According to transition-state theory on r2SCAN+rVV10, the reaction O-H* + AlHMe2 → O-AlHMe* + CH4 (AlHMe2 = hydridodimethylaluminium) at a full inhibitor layer of (dimethylamino)trimethylsilane (bound by SiMe3(NMe2) + H* → SiC3H9* + C2H7N; 2.8 per nm²), less one molecule per cell, on non-crystalline SiO2 with 4.1 surface OH groups per square nanometer (in-plane cell area 1.45 nm², pressure of the gas 10 Pa) (remark: not checked against measurements; one patch of a glass that a learned potential made; the slab has a lower form; with estimated vibrations) has a log10 of the rate constant of desorption of the gaseous product in s⁻¹ (250 °C) of 12.1 and a log10 of the reaction probability per collision (250 °C) of -2.7.